* NiWP [P-62m]: DFT (r2SCAN) density 12.45 g/cm³, energy above competing phases 52 meV/atom, cohesive energy 5.69 eV/atom, states at Fermi level 0.80 per eV per atom
* RhCo2 [Pnma]: DFT (r2SCAN) density 10.12 g/cm³, energy above competing phases 1 meV/atom, cohesive energy 4.98 eV/atom, states at Fermi level 0.63 per eV per atom